Simulation summary

Task: estimate the LAK with a full core hole on r2SCAN geometries result for an O atom (of a hydroxyl; neighbours In at 2.15 Å (which has 6 O), In at 2.18 Å (6 O), In at 2.54 Å (6 O); H at 0.993 Å; 0.99 Å from the defect) at interstitial H (charge +1; as a hydroxyl; nearest metals In at 2.6 Å, Zn at 2.6 Å, In at 2.7 Å, In at 2.9 Å and In at 3.0 Å) in In-Zn-O in the amorphous phase (In:Zn at. ratio 1:1) (remark: such values missed their lab check; a learned potential made the glass; includes a lasting rearrangement of the glass).
Answer: O K-edge absorption onset shift relative to the same atom without the defect 2.03 eV and O K-edge NEXAFS centroid shift referenced to the same atom without the defect 1.67 eV

Q: What does RPBE//r2SCAN+rVV10 give for the reaction Cl* + SiMe3* → SiMe3Cl (ligand's removal by a reducing agent's fragment; following SiMe3Cl → SiMe3* + Cl*; the grafted Si is bonded to three Ru of the surface) on adsorbate-free Ru(0001) (periodic surface cell, 1.01 nm²) (remark: not checked against measurements; a higher saddle may lie on the way; a lower path may exist)?
A: The activation barrier is 1.40 eV, the reverse activation energy from the adsorbed products is 0.92 eV and the Ea,overall incl. desorption (largest energy increase from any state to a later one) is 1.40 eV.

Task: estimate the rev-vdW-DF2 result for an adlayer of NH2 on Si-terminated C54-TiSi2(111) (1.36 nm² cell) (remark: not checked against measurements; the surface itself rearranges; may be far too high, as forms that rebuild the surface were set aside).
Answer: E_form per adsorbate (mean, 11.7 nm⁻², reference states NH3(g), H2(g)) -0.49 eV, E_form per adsorbate (mean, 13.2 nm⁻², reference states NH3(g), H2(g)) -0.42 eV and E_form per adsorbate (mean, 15.4 nm⁻², reference states NH3(g), H2(g)) -0.24 eV

Task: estimate the CCSD(T)//ωB97X-D3(BJ) result for the gas-phase dissociative ionization e⁻ + InMe3(CO) → InMe2(CO) + CH3⁺ + 2 e⁻ (remark: not checked against measurements).
Answer: Eth (thermochemical, 0 K) 12.59 eV

Q: What does rev-vdW-DF2 give for gaseous AlC6Cl2H11O, the monomer of Al2(C6H11O)2Cl4 (C6H11O has SMILES [O-]C1CCCCC1) (from the crystal with space group P-1, 1 formula unit per primitive cell)?
A: The permanent electric dipole moment (μ) is 2.66 D and the lowest harmonic frequency ω_min is 22 cm⁻¹.

Task: estimate the r2SCAN result for the complex formed by carbon incorporated on the oxygen sublattice and aluminum incorporated on the indium sublattice in bixbyite diindium trioxide (lowest-energy structure taken separately for each charge) (remark: not checked against measurements).
Answer: relaxation volume for q = +2, EF at the VBM 15.3 Å3, relaxation volume for q = +2, EF at the CBM 26.1 Å3, minimum dE_f/dε over defect orientations for biaxial tensile strain in the (001) plane, q = +2, EF at the VBM -231 meV/%, maximum dE_f/dε over defect orientations for biaxial tensile strain in the (001) plane, q = +2, EF at the VBM -22 meV/%, minimum ∂E_form/∂ε over orientations, uniaxial tension along [110] with lateral relaxation, charge state +2, Fermi level at Ev -105 meV/% and strain coefficient of the formation energy (tension positive) for uniaxial loading along [110] with free lateral relaxation, most positive over orientations, charge +2, Fermi level at EV 28 meV/%

Task: estimate the r2SCAN + Landauer transport result for C at the asymmetric 61.9° grain boundary (1 -5 5)/(-7 -1 1) (Σ17) in fluorite CoSi2 (energetically lowest configuration sampled, 3.96 solute atoms per square nanometre) (remark: this method missed its lab check on pure metals' clean boundaries; a lower structure may exist; may not be converged).
Answer: RA_doped − RA_clean -0.86 fΩ m², RA 2.10 fΩ m², mean electron reflection probability for incidence from the (1 -5 5) grain 62.8 %, mean electron reflection probability for incidence from the (-7 -1 1) grain 62.4 % and Landauer G/A 0.2977 ×10¹⁵ S/m²

Task: estimate the transition-state theory on optB88-vdW//r2SCAN+rVV10 result for the reaction OH* + HCOOH → O2CH* + H2O on methylated amorphous SiO2 (a model of SiOCH), with 2.8 Si-CH3 and 1.4 OH per nm² (1.45 nm² cell, gas at 10 Pa) (remark: r2SCAN+rVV10 missed its lab check on sticking probabilities; one patch of a glass that a learned potential made; the saddle covers only part of the step; the slab may have a lower form).
Answer: common logarithm of the net per-site reaction rate in s⁻¹ at 150 °C, competition from other reactions ignored -3.1, common logarithm of the net per-site reaction rate in s⁻¹ at 250 °C, competition from other reactions ignored -2.7, common logarithm of the net per-site reaction rate in s⁻¹ at 350 °C, competition from other reactions ignored -2.4 and common logarithm of the net per-site reaction rate in s⁻¹ at 450 °C, competition from other reactions ignored -2.1

Task: estimate the harmonic transition-state theory on r2SCAN+rVV10//rev-vdW-DF2 result for the reaction BBr* → B* + Br* on Mo(110) (remark: the same calculation in rev-vdW-DF2 missed its lab check on barriers).
Answer: log10(kf/s⁻¹) at 200 °C 11.8, log10(kf/s⁻¹) at 300 °C 11.9, log10(kf/s⁻¹) at 400 °C 11.9 and log10 of the site-normalized backward rate constant in s⁻¹ at unit coverages, 300 °C 3.5

Q: What does HSE06 (partly with r2SCAN force constants) + T-matrix and Boltzmann transport give for H on O's site in monoclinic HfO2 (space group P21/c) (threefold O site, charge -1, H relaxed off the site, no free-carrier scattering, 1e20 defects/cm³, 300 K, relaxation-time approximation) (remark: the same calculation in r2SCAN missed its lab check on dopants that give free carriers; the defect's scattering is probably a little low; the change in the bonds probably reaches beyond the atoms calculated; the host's anharmonic force constants fit less well than usual; rough, as an atom is too loosely held to be harmonic)?
A: The phonon frequency at 50% cumulative lattice thermal conductivity is 2.2 THz and the phonon MFP Λ at κ_cum/κL = 50% is 27 nm.

Q: What does r2SCAN+rVV10 give for one Y atom on free-standing monolayer 1H-WS2 with a vacancy of one W and three of its S neighbours (cut from the upper face) (remark: not checked against measurements; leaving the opening costs more)?
A: The permeation barrier through the sheet from the upper side, relative to the adsorption site where the atom lands is 0.73 eV, the energy barrier for penetration through the sheet from below, measured from the landing site is 0.33 eV and the through-plane migration barrier across the sheet from the deepest site is 0.84 eV.

Q: What does r2SCAN give for an O atom (bonded to 2 In and 1 Ga; to 2 In and 2 Ga without the defect; 3.30 Å from the defect) at an O vacancy holding one H (charge +1; as H on metal; the missing O was bonded to 2 In and 1 Ga; nearest metals In at 2.0 Å, In at 2.2 Å, Ga at 2.9 Å, In at 3.3 Å and In at 3.9 Å) in amorphous 4:1:1 indium-gallium-zinc oxide (remark: such values missed their lab check; a learned potential made the glass; includes a lasting rearrangement of the glass)?
A: The ¹⁷O quadrupole coupling constant (C_Q) is 4.87 MHz and the electric field gradient asymmetry parameter is 0.21.

Q: What does r2SCAN give for the complex formed by a hydrogen interstitial and a nitrogen monovacancy in c-boron nitride (charge state 0) (remark: such values missed their lab check)?
A: The N 1s ΔBE (initial state, defective minus perfect crystal, 3-atom average at 2.4 Å from the defect center) is -0.30 eV, the N 1s ΔBE (initial state, defective minus perfect crystal, 6-atom average at 2.5 Å from the defect center) is 0.20 eV and the N 1s ΔBE (initial state, defective minus perfect crystal, 2-atom average at 2.9 Å from the defect center) is 0.05 eV.

Q: What does scalar-relativistic LDA give for an isolated pair of neutral C and Au atoms (lowest electronic state found, spin-unrestricted) (remark: unlike r2SCAN's)?
A: The net unpaired electron count at an internuclear distance of 0.5 Å is 1.

Task: estimate the harmonic transition-state theory on rev-vdW-DF2 result for the surface reaction Al(N(CH3)2)2Br(ads) → Al(N(CH3)2)2(ads) + Br(ads) on Al3Ti(110) with Al termination (remark: this method missed its lab check on barriers).
Answer: log10(kf/s⁻¹) at 200 °C 9.5, log10(kf/s⁻¹) at 300 °C 10.1, log10(kf/s⁻¹) at 400 °C 10.5, log10 of the site-normalized backward rate constant in s⁻¹ at unit coverages, 300 °C 11.2 and log10 of the reactive sticking probability at 300 °C 0.0

Q: What does HSE06 on r2SCAN geometries give for an H atom (neighbours In at 1.94 Å (which has 4 O), In at 1.97 Å (4 O); nearest O at 2.66 and 2.71 Å) at an O vacancy holding one H (charge +1; as H on metal; the missing O was bonded to 4 In; nearest metals In at 2.2 Å, In at 2.3 Å, In at 2.5 Å, In at 2.5 Å and Ga at 3.5 Å) in a-InGaZnO4 (low density, 5.53 g/cc) (remark: such values missed their lab check, which had only other elements; a learned potential made the glass)?
A: The nuclear quadrupole coupling constant C_Q of ²H is -0.032 MHz and the electric field gradient asymmetry parameter is 0.75.